Calculated properties

amorphous InGaZnO4 of low density (5.24 g/cm³), O atom (bonded to 1 In, 2 Ga and 1 Zn; 2.55 Å from the defect) at interstitial H (charge -1; as H on metal; nearest metals Zn at 1.6 Å, Zn at 1.7 Å, Ga at 2.7 Å, Zn at 3.1 Å and In at 3.1 Å) by r²SCAN (remark: not checked against measurements; a learned potential made the glass; usually not the lowest form at this charge; without the cell's charged background, about 0.2 eV higher per unit of positive charge; with the core hole its sign may differ) => ΔEB(O 1s, initial state) with respect to the pristine-film O average 0.39 eV, O 1s binding energy shift in the initial-state approximation, relative to the same atom without the defect -0.32 eV